DFT results

[PBEsol ΔSCF on r²SCAN+rVV10 geometries] clean (110) surface of RuAl, I atom (bonded to H, and to 2 Ru of the surface) of intact adsorbed HI, coverage = 1.00/nm2 (remark: its lab check passed, but had no case like this; at best metastable, as a reacted form is lower): Fermi-referenced I 3d5/2 XPS binding energy calibrated to a single measured peak = 620.96 eV
[PBEsol ΔSCF on r²SCAN geometries] β-silicon nitride, interstitial O atom (Oᵢ), charge 0, atom: Si with 4 N at 1.74 to 1.87 Å and 1 O at 1.80 Å, 1.8 Å from the defect (remark: such values missed their lab check; the frozen core may make Si's shifts 10 to 20% too large): Si 2p binding energy shift with respect to the pristine bulk = 0.30 eV
[GGA-PBEsol] rutile TiO2 with 1 Mg for Ti and 1 O vacancy in 8 formula units, lowest arrangement found, (110) film at 0% biaxial strain, space group Cm, the ideal rutile cell's axes a ≤ b (remark: the same calculation in r2SCAN+rVV10 missed its lab check; for one orientation of the dopants; the cell is polar, so this may be a frozen ferroelectric's response; r2SCAN+rVV10 missed a lab check of how strain shifts anatase's soft mode; undoped rutile TiO2 comes out much too soft): soft-mode frequency (E ∥ a) = 32 cm-1, ω_soft (E ∥ b) = 32 cm-1, soft-mode frequency along the c axis = 88 cm-1, Δε_soft/ε_ion along a = 0.22, Δε_soft/ε_ion along b = 0.22, ratio of the soft-mode dielectric strength to the ionic permittivity along c = 0.29
[HSE] m-hafnia, Cu-for-Hf substitution (CuHf), lowest-energy configuration for each charge state (remark: the spin is unsure; the supercell may bias an open shell's anisotropy; not checked against measurements): lowest principal value of the elastic dipole tensor for q = -1, E_F = E_VBM (positive = expansive) = -9.6 eV, second-largest principal value of the elastic dipole tensor P_ij at q = -1 with the Fermi level at the valence band edge (positive sign for expansion) = -3.5 eV, P_1 in the -1 charge state for E_F = E_v (elastic dipole principal values ordered P_1 ≥ P_2 ≥ P_3, positive for dilatation of the crystal) = 1.8 eV
[LDA] wurtzite AlN with Sc on 20.8% of the cation sites, stress-free, one quasi-random Al38Sc10N48 cell: piezoelectrically stiffened longitudinal sound velocity along the c axis = 9.42 km/s
[r²SCAN+rVV10] Ca-substituted rutile TiO₂ (16-f.u. supercell, 1 Ca_Ti, 1 oxygen vacancy), lowest arrangement found, stress-free, space group Fmm2 (remark: not checked against measurements; the rutile cell can't hold a distortion that may lower it): theoretical E_g = 2.38 eV
[HSE06//r²SCAN+rVV10] 2×1-reconstructed Si₀.₅Ge₀.₅(100) surface, one H per dimer atom, after 3.3 H per square nanometre are replaced by I, removal of one surface atom as SiI4(g), lateral cell area of 1.23 nm² (remark: not checked against measurements; an upper bound; one random arrangement of the alloy): ΔE_rem (minimum over sites found, any ligands supplied by the surface) = 5.36 eV
[ωB97M-V/C-PCM//B3LYP-D4] the aqueous cleavage of the Si-Si bond of Si(SiH3)(OH)2-SiH3 (a cluster model of silicon) by water (helped by HF), 3 further explicit waters, etchant at 1 mol/L, direct path with no adduct (remark: this method missed its lab check; the change with temperature is unreliable): log10 of the per-bond transition state theory rate in s⁻¹ at 80 °C in 1 M etchant = -5.5
[TASK on r²SCAN geometries] W-doped SnO₂ (P42/mnm, 6.25% of Sn sites substituted, 1.7×10²¹ cm⁻³), periodic charge-neutral doping, pristine r2SCAN lattice constants, SOC not included (remark: not checked against measurements; dopant states pin the Fermi level, so the carrier count is an estimate): mean energy of the minority-spin W d level in the conduction band (above the valence band edge) = 5.47 eV, bottom of the minority-spin W d level in the conduction band (above the valence band edge) = 4.80 eV, top of the minority-spin W d level in the conduction band (above the valence band edge) = 5.99 eV, electron filling of the minority-spin tungsten d level within the conduction band = 0.0 %, share on W of the minority-spin W d level in the conduction band = 62 %
[r²SCAN with semicore states] amorphous In-Zn oxide (In:Zn = 1:1), O atom (bonded to 2 In and 2 Zn at 1.96 to 2.25 Å), defect-free, quenched sample 3 (remark: such values missed their lab check; a learned potential made the glass): oxygen-17 quadrupolar coupling C_Q = 3.78 MHz
[r²SCAN] the Σ31 (7-32)[11-2] symmetric tilt grain boundary in bcc Mo: distance from the center of the largest interstitial hole to the nearest nucleus = 2.17 Å
[r²SCAN+rVV10] polar orthorhombic (Pca21) Hf₀.₅Zr₀.₅O₂, fully relaxed, single Hf₁₆Zr₁₆O₆₄ SQS: density = 8.272 g/cm3, ω_eff of the polar phonons = 310 cm-1
[r²SCAN+rVV10] layered hexagonal (held flat) Al0.83Sc0.17N with Lu on 8.33% of the cation sites, stress-free, one quasi-random Al36Sc8Lu4N48 cell: effective coordination number of N = 4.5, average length of bonds to N = 2.001 Å
[LC-ωPBE] N(Ga)2(Al) dangling-bond defect near the interfaces of Si₃N₄ with the polar faces of Al₀.₂₅Ga₀.₇₅N, 1.0 Å into the Al0.25Ga0.75N from interface 2, the N face, (000-1), of Al0.25Ga0.75N against Si3N4, total charge 0, reaction: N• + H2 → N-H + H (remark: one path at one site in one model; the dangling bond's spin starts on another atom; the bonds that change differ from those named; the released atom ends up bonded, not free; an end point may not be fully relaxed; the path dips below its start; the path dips below its end; not checked against measurements): total-energy change from initial to final state = -0.49 eV
[r²SCAN + transition-state theory] vacant O site in amorphous In–Ga–Zn oxide (In:Ga:Zn = 10:1:1), 177-atom cell, configuration 4 (remark: a learned potential made the glass; not checked against measurements; a lower path may be missing): log₁₀(D / cm² s⁻¹) in charge state +2 at 100 °C = -18.1, log₁₀(D / cm² s⁻¹) in charge state +2 at 200 °C = -14.8, log₁₀(D / cm² s⁻¹) in charge state +2 at 300 °C = -12.7, log₁₀(D / cm² s⁻¹) in charge state +2 at 400 °C = -11.3
[HSE] tetragonal Mo₃B₂ (space group No. 127) (remark: not checked against measurements): total Fermi surface area, summed over both spins = 34.6 Å⁻², average carrier speed at the Fermi level = 7.05 ×10⁵ m/s, g(E_F), electronic density of states per atom at the Fermi level = 0.388 states/(eV atom)